DFT results

At the PBEsol level, Ti₂RuAgAl₂ (No. 187) shows a product of resistivity and electron mean free path in the ab plane of 16.32 10⁻¹⁶ Ω m², an out-of-plane (c-axis) ρλ product of 10.73 10⁻¹⁶ Ω m², a polycrystalline Poisson's ratio ν (Hill average) of 0.356, a speed of sound (longitudinal, polycrystalline) of 5.675 km/s, an isotropic aggregate V_S of 2.686 km/s and a Debye temperature from elastic constants of 363.5 K.

At the vdW-DF level, La₂Ir (No. 164) shows a product of resistivity and electron mean free path in the ab plane of 17.29 10⁻¹⁶ Ω m² and an out-of-plane (c-axis) ρλ product of 18.36 10⁻¹⁶ Ω m².

At the PBEsol level, HfInSeS (No. 160) shows a product of resistivity and electron mean free path in the ab plane of 15.23 10⁻¹⁶ Ω m² and an out-of-plane (c-axis) ρλ product of 54.71 10⁻¹⁶ Ω m².

At the PBEsol level, MgScAuPt (No. 99) (on the lattice of MgScIrPt) shows a product of resistivity and electron mean free path in the ab plane of 9.912 10⁻¹⁶ Ω m² and an out-of-plane (c-axis) ρλ product of 8.009 10⁻¹⁶ Ω m².

At the r2SCAN level, RuRh₂Pt (No. 123) shows a product of resistivity and electron mean free path in the ab plane of 4.444 10⁻¹⁶ Ω m² and an out-of-plane (c-axis) ρλ product of 7.206 10⁻¹⁶ Ω m².

At the PBEsol level, Si₂CGe (No. 115) shows a product of resistivity and electron mean free path in the ab plane of 18.94 10⁻¹⁶ Ω m² and an out-of-plane (c-axis) ρλ product of 47.41 10⁻¹⁶ Ω m².

According to r2SCAN, La₂NiSi (No. 160) (on the lattice of La2NiGa) has a product of resistivity and electron mean free path in the ab plane of 29.57 10⁻¹⁶ Ω m² and an out-of-plane (c-axis) ρλ product of 40.51 10⁻¹⁶ Ω m².

According to PBEsol, Sr₂RhZn (No. 160) has a product of resistivity and electron mean free path in the ab plane of 15.80 10⁻¹⁶ Ω m², an out-of-plane (c-axis) ρλ product of 18.14 10⁻¹⁶ Ω m², a polycrystalline Poisson's ratio ν (Hill average) of 0.326, a speed of sound (longitudinal, polycrystalline) of 2.954 km/s, an isotropic aggregate V_S of 1.501 km/s and a Debye temperature from elastic constants of 158.9 K.

According to PBEsol, InGa₂ (No. 139) (on the lattice of InSn2) (remark: doubtful: it relaxed to a cell whose proportions differ from the given one's by over 8%) has a product of resistivity and electron mean free path in the ab plane of 7.653 10⁻¹⁶ Ω m² and an out-of-plane (c-axis) ρλ product of 11.18 10⁻¹⁶ Ω m².

According to PBEsol, Sc₃N₂ (No. 164) has a product of resistivity and electron mean free path in the ab plane of 13.75 10⁻¹⁶ Ω m², an out-of-plane (c-axis) ρλ product of 101.2 10⁻¹⁶ Ω m², a polycrystalline Poisson's ratio ν (Hill average) of 0.246, a speed of sound (longitudinal, polycrystalline) of 7.745 km/s, an isotropic aggregate V_S of 4.492 km/s and a Debye temperature from elastic constants of 618.6 K.

At the PBEsol level, fcc aluminium (-2.4% uniaxial strain along [111]) shows a product of resistivity and electron mean free path in the ab plane of 4.817 10⁻¹⁶ Ω m² and an out-of-plane (c-axis) ρλ product of 5.245 10⁻¹⁶ Ω m².

At the PBEsol level, LaLu₂NO₂ (No. 164) shows a product of resistivity and electron mean free path in the ab plane of 21.18 10⁻¹⁶ Ω m², an out-of-plane (c-axis) ρλ product of 32.81 10⁻¹⁶ Ω m², a polycrystalline Poisson's ratio ν (Hill average) of 0.207, a speed of sound (longitudinal, polycrystalline) of 5.431 km/s, an isotropic aggregate V_S of 3.302 km/s and a Debye temperature from elastic constants of 451.6 K.

At the PBEsol level, Hf2CSn (R-3m) shows a product of resistivity and electron mean free path in the ab plane of 9.520 10⁻¹⁶ Ω m² and an out-of-plane (c-axis) ρλ product of 27.65 10⁻¹⁶ Ω m².

According to PBEsol, YRuSi (No. 129) has a product of resistivity and electron mean free path in the ab plane of 15.76 10⁻¹⁶ Ω m², an out-of-plane (c-axis) ρλ product of 16.06 10⁻¹⁶ Ω m², a polycrystalline Poisson's ratio ν (Hill average) of 0.266, a speed of sound (longitudinal, polycrystalline) of 5.524 km/s, an isotropic aggregate V_S of 3.118 km/s and a Debye temperature from elastic constants of 388.7 K.

At the r2SCAN level, elemental silver (Ag) (No. 225) (-1.5% biaxial strain in the (111) plane) shows a product of resistivity and electron mean free path in the ab plane of 8.361 10⁻¹⁶ Ω m², an out-of-plane (c-axis) ρλ product of 8.600 10⁻¹⁶ Ω m² and a mean in-plane stress (negative in compression) of -3.127 GPa.

According to PBEsol, CaTiPt₂Ge (No. 119) has a product of resistivity and electron mean free path in the ab plane of 14.60 10⁻¹⁶ Ω m², an out-of-plane (c-axis) ρλ product of 17.03 10⁻¹⁶ Ω m², a polycrystalline Poisson's ratio ν (Hill average) of 0.379, a speed of sound (longitudinal, polycrystalline) of 4.179 km/s, an isotropic aggregate V_S of 1.843 km/s and a Debye temperature from elastic constants of 233.6 K.